formula & symmetry & case & theory & remark & result \\
\hline
freestanding 1T-HfS2 monolayer with one K adatom & - & - & HSE06 hybrid DFT & a shallow level, mostly set by the cell's size; depends on the cell's size; such values missed their lab check & (+/0) defect level above the top of the valence band 1.92 eV; donor ionization energy (+/0) 0.26 eV; ε(+1/0) − E_vac -5.13 eV \\
α-In2Se3-type monolayer of In2S3 in its polar form & - & the polar form is taken with its fourfold metal below and sixfold above, doped by two symmetric gates, carriers at 300 K, atoms held fixed, steps are vacuum above minus below, each extrapolated to the plane midway between the outermost atoms & DFT-LDA & not checked against measurements & electrostatic potential difference across the stack at a hole concentration of 10×10¹³ cm⁻² -1189.3 mV; electrostatic potential difference across the stack at a hole concentration of 3×10¹³ cm⁻² -1427.1 mV; electrostatic potential difference across the stack at a hole concentration of 1×10¹³ cm⁻² -1495.9 mV; step in electrostatic potential with no mobile charge carriers -1530.6 mV; electrostatic potential step at ne = 1×10¹³ cm⁻² -1494.9 mV; electrostatic potential step at ne = 3×10¹³ cm⁻² -1421.4 mV \\
TaOF4(OH)²⁻ (aq) & - & octahedral, singlet & B3LYP-D4/C-PCM with 12 explicit outer waters & - & average first-shell Ta–F distance 2.019 Å; d_avg(Ta=O) 1.800 Å; average Ta–OH bond length 1.974 Å; number of hydrogen bonds donated to outer-sphere water molecules 1; nHB accepted from outer-shell waters 9 \\
reaction Mo((CH3)3CN)2(N(CH3)2)2* → Mo((CH3)3CN)2(N(CH3)2)* + N(CH3)2* on Mo(111) & - & - & harmonic transition-state theory on rev-vdW-DF2 & this method missed its lab check on barriers & log10 kf(200 °C) in s⁻¹ 10.6; log10 kf(300 °C) in s⁻¹ 11.0; log10 kf(400 °C) in s⁻¹ 11.3; log10 of the reverse reaction rate per site in s⁻¹ at unit coverages and 300 °C -6.3; log10 of the probability of reaction per surface impingement from the gas at 300 °C 0.0 \\
La-doped InGaZnO4 (R3m, 25% of Zn sites substituted, 3.1×10²¹ cm⁻³) & - & crystal with Ga and Zn in separate layers, periodic array of neutral dopants, at the undoped r2SCAN lattice, no spin-orbit coupling & HSE06 on r2SCAN geometries & not checked against measurements & conduction-band shift ΔEc relative to the undoped crystal, aligned at the host cores -0.234 eV; spectral weight retained by the conduction band edge 88 %; La-projected weight of the conduction-band edge 2.3 % \\
Ni2Al3 intermetallic & #164 & V_Al–H complex, the lowest of the inequivalent Al sites & r2SCAN+rVV10 on rescaled r2SCAN geometries & not checked against measurements; includes the vacancy's move to another kind of site & log10 of the vacancy concentration per host atom required to trap 50% of the H at 100 °C -12.5; log10 of the vacancy concentration per host atom required to trap 50% of the H at 400 °C -7.5; log10 of the vacancy concentration per host atom required to trap 50% of the H at 800 °C -5.2 \\
a-Al2O3 with an OH site density of 7.2 sites/nm² & - & reaction Mo(CO)6 → Mo(CO)5* + CO at a full inhibitor layer of 1,2,4-triazole (bound by triazole + OH* → C2H2N3* + H2O; 2.7 per nm²), less one molecule per cell,, 1.11 nm² cell, gas at 10 Pa & transition-state theory on HSE06-D3(BJ)//r2SCAN+rVV10 & not checked against measurements; one patch of a glass that a learned potential made; the slab has a lower form; with estimated vibrations & log10 of net reaction events per site per second at 150 °C, disregarding competing reactions -8.6; log10 of net reaction events per site per second at 250 °C, disregarding competing reactions -7.0; log10 of net reaction events per site per second at 350 °C, disregarding competing reactions -5.9 \\
underdense amorphous InGaZnO4 of density 5.53 g/cm³ & - & O atom (bonded to 1 In and 2 Ga; 3.97 Å from the defect) (the higher in coupling of 2 such) at interstitial H (charge +1; as a hydroxyl; nearest metals Zn at 2.3 Å, Zn at 2.4 Å, In at 2.5 Å, Ga at 2.7 Å and Ga at 3.4 Å) & HSE06 on r2SCAN geometries & such values missed their lab check; a learned potential made the glass & nuclear quadrupole coupling constant C_Q of ¹⁷O 6.24 MHz \\
a-HfO2 with an OH site density of 6.7 sites/nm² & - & reaction [C5HF6O2]* + HfCp(NMe2)3 → NMe2* + [C5HF6O2]Hf(C5H5)(NMe2)2* (HfCp(NMe2)3 = (cyclopentadienyl)tris(dimethylamido)hafnium) at a full inhibitor layer of hexafluoroacetylacetone (enol) (bound by Hhfac + OH* → C5HO2F6* + H2O; 2.5 per nm²), less one molecule per cell,, 1.19 nm² cell, gas at 10 Pa & transition-state theory on optB88-vdW//r2SCAN+rVV10 & not checked against measurements; from a constrained structure, not a true saddle; one patch of a glass that a learned potential made; the reference layer relaxed to a lower form; with estimated vibrations & log10 of the first-order rate constant for reaction of the adsorbed species, in s⁻¹, at 250 °C -11.7 \\
diamond cubic elemental silicon & #227 & Sc on a lattice site (Sc_Si), net spin 0 μB at charge +1 and 1 μB at charge 0, in a metastable form at charge +1 & HSE06 hybrid DFT & a lower electronic state was found; one charge would lose its carrier to a band; such energies were too low in their lab check & Eem for electron capture at q = +1 (vertical, if radiative) 0.95 eV; vertical absorption energy for exciting a valence band electron to the defect at charge +1 0.18 eV \\
reaction of aqueous HF with Si(SiH3)F2-H (a cluster model of silicon) that breaks the Si-H bond & - & 3 further explicit waters, etchant at 1 mol/L, associative path & ωB97M-V/SMD//B3LYP-D4 & this method missed its lab check & electronic part (gas phase) of the Gibbs activation barrier at 25 °C 9.1 kJ/mol; implicit solvation contribution to the free energy barrier at 25 °C 0.9 kJ/mol; zero-point vibrational energy (ZPVE) contribution to the Gibbs energy of activation at 25 °C -4.8 kJ/mol; thermal enthalpy correction to ΔG‡ (excluding ZPE) at 25 °C 2.6 kJ/mol; entropic contribution (−TΔS‡) to the Gibbs free energy of activation at 25 °C 43.5 kJ/mol \\
4H-carborundum & - & Pt on the Si site (Pt_Si), 4H polytype, hexagonal (h) Si site, charge +2, no free-carrier scattering, averaged over directions & r2SCAN + T-matrix and Boltzmann transport & this method missed its lab check on dopants that give free carriers; the defect's scattering is probably a little low & lattice thermal conductivity at 300 K for a defect concentration of 1 × 10¹⁷ cm⁻³ 423 W/(m·K); lattice thermal conductivity κL (300 K, 1e18 defects/cm³) 393 W/(m·K); lattice thermal conductivity at 300 K for a defect concentration of 1 × 10¹⁹ cm⁻³ 298 W/(m·K); lattice thermal conductivity κL (300 K, 1e20 defects/cm³) 136 W/(m·K) \\